DFT results

[HSE06] a regular Si-O bond near the interface of SiO2 on relaxed Si0.25Ge0.75(001), 2.1 Å into the amorphous SiO2 from interface 1, total charge 0, reaction: among the atoms of Si-O + H2, a step that breaks Si-O and H-H and forms Si-H and O-H (remark: one path at one site in one model; not checked against measurements): reaction energy = 1.81 eV
[HSE06] monoclinic HfO2 (#14), Zr_Hf-C_O pair, charge -1, spin 1/2, on the O site with 4 Hf at a mean 2.20 Å, about C1 symmetry, nucleus: O with 3 Hf at 2.04 to 2.15 Å, 2.92 Å from the atom with the most spin (remark: this charge is never the stable one): Np↑ − Np↓ in the atom's PAW sphere = 0.018 electrons
[HSE06] zinc-blende GaAs (#216), vanadium on the Ga site, charge -1, spin 3/2, about C3v symmetry, nucleus: As with 4 Ga at 2.44 to 2.45 Å, 6.31 Å from the atom with the most spin, mean of 3 alike: local spin population from Voronoi analysis = 0.009 electrons, atomic s spin population ρs (PAW sphere) = 0.002 electrons, Np↑ − Np↓ in the atom's PAW sphere = 0.004 electrons
[r2SCAN ΔSCF] amorphous InGaO_x (In/Ga = 1/1), O atom (neighbours Ga at 1.83 Å (which has 4 O), Ga at 1.90 Å (4 O), In at 2.13 Å (6 O)), defect-free quenched configuration #6 (remark: not checked against measurements; a learned potential made the glass): O 1s BE shift vs. mean O BE of the defect-free film = 0.14 eV
[PBEsol on r2SCAN geometries] extra Ni atom in organosilicate glass (SiCOH) with one methyl group to three Si, charge state q = +2, electron chemical potential at midgap, average over the cells' most stable sites (remark: not checked against measurements; the glass is a bond-switching model): incorporation energy with respect to bulk Ni = 5.58 eV, solution energy referenced to the isolated Ni atom = 0.12 eV
[r²SCAN] B at the Cu(111)/TaN(0001) coincidence interface with Ta-terminated WC-type TaN, one impurity atom per 0.66 nm², near-coincidence match of 4:3 surface cells, in-plane rotation 30°, misfit accommodated by straining TaN -0.6% and -0.6% (remark: not checked against measurements; an idealized interface, with no sites tried inside the TaN): solute binding energy at the most stable site relative to an interstitial site in bulk Cu, negative if bound = -1.47 eV
[ωB97M-V//ωB97X-D3(BJ)] gas-phase reaction CoCp(CO)2 + Si(OCH3)(OSiH3)3 → Co(CH3O)(CO)2 + Si(OSiH3)3(cyclo[CHCHCHCHCH]), second reactant: a molecular model of a methoxy group; surface modeled: silica: Eckart tunneling correction factor at 100 °C for the highest transition state on the triplet path = 1, Eckart tunneling correction factor at 200 °C for the highest transition state on the triplet path = 1, Eckart tunneling correction factor at 300 °C for the highest transition state on the triplet path = 1, Eckart tunneling correction factor at 400 °C for the highest transition state on the triplet path = 1
[PBEsol on rescaled r2SCAN geometries] W (Pm-3n), B trapped at a vacancy, the lowest of the inequivalent W sites, vacancies in equilibrium, under 1 bar each of B2H6 and H2, if no compound forms (remark: not checked against measurements): log10 of the boron solubility (atoms per host atom) at 100 °C = -23.5, log10 of the boron solubility (atoms per host atom) at 400 °C = -10.3, log10 of the boron solubility (atoms per host atom) at 800 °C = -4.0